Computed values

- TlGd2CuS4 (space group Cmcm, #63): DFT (r2SCAN) electron effective mass 0.84 m₀
- Ca2BiAlO6 (space group P21/c, #14): DFT (r2SCAN) electron effective mass 0.75 m₀
- NaAlTeS (space group Cc, #9): r2SCAN+rVV10 electron effective mass 0.28 m₀
- ZrTiSnO6 (space group P42nm, #102): DFT (r2SCAN) electron effective mass 1.40 m₀
- C3H9B3Cl9N3Si3 (space group R3c, #161): r2SCAN+rVV10 electron effective mass 0.78 m₀
- SrRhIrP2 (space group P3221, #154): DFT (r2SCAN) electron effective mass 1.40 m₀
- CaZn3(CO3)4 (space group R32): DFT (r2SCAN) electron effective mass 1.00 m₀
- BaYCuCoO5 (space group P4mm, #99): r2SCAN+U electron effective mass 1.00 m₀
- Sn2GeS4 (space group P21/m, #11): r2SCAN+rVV10 electron effective mass 0.38 m₀
- Bi2Sn3S6 (space group C2/m, #12): r2SCAN+rVV10 electron effective mass 0.25 m₀
- YAs3O9 (space group Cc, #9): DFT (r2SCAN) electron effective mass 0.65 m₀
- Tl3Mg2Br7 (space group Cmmm): r2SCAN+rVV10 electron effective mass 0.48 m₀
- RbNaMnBr4 (space group P21/m, #11): r2SCAN+U+rVV10 electron effective mass 0.41 m₀
- SrIBr (space group C2/m): r2SCAN+rVV10 electron effective mass 0.73 m₀
- Sn5(PO4)6 (space group R-3, #148): DFT (r2SCAN) electron effective mass 1.40 m₀
- LiCe(CN2)2 (space group P21/m): DFT (r2SCAN) electron effective mass 47.00 m₀
- C18H10Br2N2O2S (space group C2/c, #15): r2SCAN+rVV10 electron effective mass 6.40 m₀
- SrCo(AsO4)(OH) (space group P212121): r2SCAN+U electron effective mass 0.48 m₀
- Ra2BiTaO6 (space group R-3, #148): DFT (r2SCAN) electron effective mass 0.77 m₀
- Sr6FeN5 (space group P63/mcm, #193): DFT (r2SCAN) electron effective mass 3.40 m₀
- Na4Ga3Ge3O12Cl (space group P-43n): DFT (r2SCAN) electron effective mass 0.46 m₀
- Sr6Se5S (space group C2/m, #12): r2SCAN+rVV10 electron effective mass 0.40 m₀
- CaBi2O4 (space group Fdd2, #43): DFT (r2SCAN) electron effective mass 0.58 m₀
- CaGd2S2F4 (space group I4/mmm, #139): DFT (r2SCAN) electron effective mass 0.62 m₀